According to HSE06-D3(BJ) on r2SCAN+rVV10 geometries, a parallel bilayer of PtSe2 on ZrS2 in AbC CaB stacking (sites labeled bottom to top, uppercase for anions and lowercase for cations, strained to the same lattice parameter) (remark: not checked against measurements; sensitive to the layer spacing, which this method didn't relax) has a bilayer energy minus that of the AbC AbC stacking sequence of 147.35 meV per unit cell.
At the r2SCAN+rVV10 level, a parallel bilayer of SnSe2 on HfSe2 midway between AbC AbC and AbC BcA stacking (sites lettered from the bottom, anions in capitals, strained to a common lattice) (remark: not checked against measurements) shows a bilayer energy minus that of the AbC AbC stacking sequence of 21.23 meV per unit cell, a van der Waals gap (distance between facing atomic planes) of 3.279 angstrom and a change in electrostatic potential from the bottom vacuum to the top vacuum of -20.7 mV.
At the LDA level, an AbC BcA-stacked parallel HfSe₂-on-ZrSe₂ heterobilayer (sites labeled bottom to top, uppercase for anions and lowercase for cations, strained to the same lattice parameter) (remark: not checked against measurements; rough, as the gap is nearly or fully closed) shows a bilayer energy minus that of the AbC AbC stacking sequence of 51.70 meV per unit cell, a van der Waals gap (distance between facing atomic planes) of 3.067 angstrom, a change in electrostatic potential from the bottom vacuum to the top vacuum of 28.8 mV, an interlayer shear mode of rigid layers of 6.8 cm-1 and a wavenumber of the rigid-layer breathing mode of 29.4 cm-1.
According to rev-vdW-DF2, an AbC BcA-stacked parallel HfS₂-on-ZrS₂ heterobilayer (sites labeled bottom to top, uppercase for anions and lowercase for cations, strained to the same lattice parameter) (remark: not checked against measurements; sensitive to the choice of valence shells) has a bilayer energy minus that of the AbC AbC stacking sequence of 27.92 meV per unit cell and a van der Waals gap (distance between facing atomic planes) of 3.081 angstrom.
At the r2SCAN+rVV10 level, a parallel bilayer of SnS2 on HfS2 in AbC CaB stacking (sites labeled bottom to top, uppercase for anions and lowercase for cations, strained to the same lattice parameter) (remark: not checked against measurements) shows a bilayer energy minus that of the AbC AbC stacking sequence of 71.90 meV per unit cell, a van der Waals gap (distance between facing atomic planes) of 3.667 angstrom and a change in electrostatic potential from the bottom vacuum to the top vacuum of 76.5 mV.
According to HSE06-D3(BJ) on r2SCAN+rVV10 geometries, 2L HfS₂ with parallel AbC BcA stacking (stacking sequence read from the bottom up, capital letters denote anions) (remark: not checked against measurements; sensitive to the layer spacing, which this method didn't relax) has a bilayer energy minus that of the AbC AbC stacking sequence of 30.28 meV per unit cell.
At the r2SCAN+rVV10 level, a parallel bilayer of PtSe2 on HfSe2 midway between AbC AbC and AbC BcA stacking (sites labeled bottom to top, uppercase for anions and lowercase for cations, strained to the same lattice parameter) (remark: not checked against measurements) shows a bilayer energy minus that of the AbC AbC stacking sequence of 26.71 meV per unit cell, a van der Waals gap (distance between facing atomic planes) of 3.239 angstrom and a change in electrostatic potential from the bottom vacuum to the top vacuum of -21.2 mV.
At the HSE06-D3(BJ) on r2SCAN+rVV10 geometries level, a parallel bilayer of SnSe2 in AbC BcA stacking (sites lettered from the bottom, anions in capitals) (remark: not checked against measurements; sensitive to the layer spacing, which this method didn't relax) shows a bilayer energy minus that of the AbC AbC stacking sequence of 31.36 meV per unit cell.
According to rev-vdW-DF2, a parallel bilayer of PtS2 on HfS2 in AbC BcA stacking (sites lettered from the bottom, anions in capitals, strained to a common lattice) (remark: not checked against measurements; sensitive to the choice of valence shells) has a bilayer energy minus that of the AbC AbC stacking sequence of 29.16 meV per unit cell and a van der Waals gap (distance between facing atomic planes) of 3.026 angstrom.
At the optB86b-vdW level, a parallel bilayer of PtSe2 on SnS2 midway between AbC AbC and AbC BcA stacking (sites labeled bottom to top, uppercase for anions and lowercase for cations, strained to the same lattice parameter) (remark: not checked against measurements; sensitive to the choice of valence shells) shows a bilayer energy minus that of the AbC AbC stacking sequence of 23.47 meV per unit cell and a van der Waals gap (distance between facing atomic planes) of 3.032 angstrom.
According to LDA, a parallel bilayer of PtSe2 midway between AbC AbC and AbC BcA stacking (stacking sequence read from the bottom up, capital letters denote anions) (remark: not checked against measurements; rough, as the gap is nearly or fully closed) has a bilayer energy minus that of the AbC AbC stacking sequence of 99.51 meV per unit cell and a van der Waals gap (distance between facing atomic planes) of 2.883 angstrom.
At the optB86b-vdW level, an AbC BcA-stacked parallel SnSe₂-on-ZrSe₂ heterobilayer (sites labeled bottom to top, uppercase for anions and lowercase for cations, strained to the same lattice parameter) (remark: not checked against measurements; sensitive to the choice of valence shells) shows a bilayer energy minus that of the AbC AbC stacking sequence of 23.04 meV per unit cell and a van der Waals gap (distance between facing atomic planes) of 3.095 angstrom.
According to r2SCAN+rVV10, an AbC BcA-stacked parallel PtSe₂-on-HfS₂ heterobilayer (sites labeled bottom to top, uppercase for anions and lowercase for cations, strained to the same lattice parameter) (remark: not checked against measurements) has a bilayer energy minus that of the AbC AbC stacking sequence of 10.83 meV per unit cell, a van der Waals gap (distance between facing atomic planes) of 3.164 angstrom, a change in electrostatic potential from the bottom vacuum to the top vacuum of 13.1 mV, an interlayer shear mode of rigid layers of 12.3 cm-1, a wavenumber of the rigid-layer breathing mode of 27.2 cm-1 and an electron transfer from the bottom layer to the top layer of -0.32 ×10¹² cm⁻².